Computed values

compound & symmetry & system & theory & remark & result & experiment \\
\hline
Mo4 Nb1 & #69 & (010) surface, 4.5 Å thin film & GGA-PBEsol & - & E$_{surf}$ 2.88 J/m² & - \\
Ni3 Pd1 Si4 & #107 & - & SevenNet-0 (machine-learned potential) & doubtful: the cell and its end members may not have kept one structure & formation energy referenced to the Pmmn phases of NiSi and PdSi 29.39 meV per atom & - \\
Bi3InSb2Te9 & - & neutral Te vacancy (site 2 of 9) in a sheet, 30-atom cell, from the pure elements & SevenNet-l3i5 (machine-learned potential) & - & defect formation energy 0.62 eV & - \\
Al4 Cr1 Hf1 & #51 & (001) surface, 13.1 Å thin film & r²SCAN & - & nearest-neighbor distance averaged over all atoms 2.588 Å; vertical distance between the film's topmost and bottommost nuclei 10.89 Å; minimum interatomic distance 2.456 Å & - \\
zinc-blende ZnSe & F-43m & Mn substituting for Zn, 1 in 16 & DD-RSH-CAM & - & theoretical maximum bandgap in the neighbourhood of the Fermi energy 2.883 eV; theoretical energy gap between occupied and unoccupied states 2.883 eV; total magnetic moment per cell 5 μ_B; maximum spin magnetic moment on a single atom 4.629 μ_B & undoped ZnSe (F-43m): band gap 2.7 eV (bulk) \\
perovskite YGaO3 & Pnma & Ba substituting for Y, 1 in 8 & HSE & doubtful: it includes the strain energy of another functional's geometry & substitutional energy 6.16 eV & - \\
In2 N7 Sc3 Y2 & #160 & S$_{\mathrm{N}}$ center (site 3 of 7), 1-in-21 replacement & r²SCAN & doubtful & substitutional energy 0.53 eV & - \\
Br6 Fr2 Pd1 & #225 & (111) surface, 12.4 Å thin film & HSE & - & E$_{surf}$ 0.06 J/m² & - \\
In2 Sb4 Se4 Te5 & #8 & 2D sheet, layer number N = 1 & PBEsol+D3(BJ) & doubtful & VBM depth below vacuum 5.03 eV & - \\
Co1 Mo1 Ti1 V1 & #216 & (110) surface, 4.2 Å thin film & GGA-PBEsol & - & electronic density of states near the Fermi level (within about 0.2 eV) 1.022 states/eV per atom & - \\
1T-TiSe2 & P-3m1 & - & r2SCAN+rVV10 & - & electronic density of states near the Fermi level (within about 0.4 eV) 0.288 states/eV per atom & - \\
ordered Hg$_{0.2}$Zn$_{0.8}$Se$_{0.6}$Te$_{0.4}$ & #5 & - & SevenNet-0 (machine-learned potential) & - & V/N 27.3 Å³ per atom & - \\